Computed values

We ran DFT (r2SCAN) on SrSnB2S6 (R-3) and found that its VB1–VB2 splitting is 0.00 eV. When AuRu5Y6 (Immm, orthorhombic) is calculated with DFT (r2SCAN), the E_form is -0.42 eV per atom. We ran DFT (r2SCAN) on BW4Zr9 (P6_3/mmc, hexagonal) and found that its optical dielectric constant (real part, 633 nm) is 0.81 and its imaginary part of the dielectric function at 633 nm is 28. When Ca4ZnAl3 (Pmm2) is calculated with DFT (r2SCAN), the C44 is 38.9 GPa, the C55 is 21.4 GPa and the C66 is 38.5 GPa. When Sn3AsTeSe (P21/m) is calculated with r2SCAN+rVV10, the optical dielectric constant (real part, 633 nm) is 17 and the imaginary part of the dielectric function at 633 nm is 31. When CrO6PoSc (P-31c, trigonal) is calculated with DFT (r2SCAN), the electron density-of-states effective mass is 9.1 mₑ, the conduction band effective density of states N_c at 300 K is 6.8e+20 per cm³, the gap to the next-higher conduction band in the same spin channel is 0.00 eV, the hole eff. mass is 2.6 mₑ, the density-of-states mass m_d* for holes is 5.0 mₑ and the effective valence band density of states (300 K) is 2.8e+20 per cm³. We ran r2SCAN+U on Na2Cu(NO3)4 (P21/c) and found that its magnetization is 0.048 T. We ran DFT (r2SCAN) on Ag3Sn4 (C2/m) and found that its shortest Ag–Sn distance is 2.83 angstrom and its d_NN(Ag–Ag) is 2.90 angstrom.